Computed values

cubic Cs₃ScBr₆ in Fm3̄m | r2SCAN+rVV10 | mass per unit volume 3.65 g/cm3 | formation energy with respect to competing phases 76 meV atom⁻¹ | atomisation energy per atom 3.54 eV atom⁻¹
chalcopyrite copper indium disulfide in I4̄2d | DFT (r2SCAN) | mass per unit volume 4.75 g/cm3 | formation energy with respect to competing phases -42 meV atom⁻¹ | atomisation energy per atom 3.69 eV atom⁻¹; vs experiment: density 4.71 g/cm³ (chalcopyrite)
tetragonal KMgSb in P4/nmm | rev-vdW-DF2 | mass per unit volume 3.25 g/cm3 | formation energy with respect to competing phases -153 meV atom⁻¹
antiperovskite Ca₃BiN in Pm3̄m | DFT (PBE) | mass per unit volume 4.81 g/cm3 | atomisation energy per atom 3.73 eV atom⁻¹